DFT results

Ti3Se4(110) slab (C2/m, No. 12), 16.6 Å film; PBEsol; surface energy σ 0.9 J/m²
Sc4TiN4(100) slab (I4/m, No. 87), 13.9 Å film; PET-OMat-S (machine-learned potential); surface energy σ 1.7 J/m²
BeCd2O3(110) slab (Cmc2_1, No. 36), 15.0 Å film; SG4 (remark: doubtful: it includes the strain energy of another functional's geometry); surface energy σ 1.7 J/m²
AgInTe2 (Pna21), (010) surface, 13.6 Å film; PBEsol; surface energy σ 0.3 J/m²
TiMoGe4(110) slab (F222, No. 22), 8.5 Å film; r2SCAN; surface energy σ 1.6 J/m²
KNa2P(010) slab (Pmmn, No. 59), 6.4 Å film; vdW-DF3-opt2 (remark: doubtful: it includes the strain energy of another functional's geometry); surface energy σ 0.4 J/m²
MnGaB(110) slab (Cmmm, No. 65), 8.3 Å film; HSEsol (remark: doubtful: it includes the strain energy of another functional's geometry); surface energy σ 0.9 J/m²
BaMgAu(100) slab (P4/nmm, No. 129), 13.4 Å film; HSEsol (remark: doubtful: it includes the strain energy of another functional's geometry); surface energy σ 0.7 J/m²
Ru3Ir2Co (P-3m1), (10-10) surface, 9.2 Å film; MACE-MPA-0 (machine-learned potential); surface energy σ 2.7 J/m²
GeSiC(110) slab (I4_1md, No. 109), 4.7 Å film; HSE06 (remark: doubtful: it includes the strain energy of another functional's geometry); surface energy σ 1.1 J/m²
Ni2GaP (P21/c), (010) surface, 8.4 Å film; r2SCAN; surface energy σ 1.4 J/m²
Mo6Ni7 (R-3m), (10-11) surface, 12.1 Å film; TM (remark: doubtful: it includes the strain energy of another functional's geometry); surface energy σ 3.3 J/m²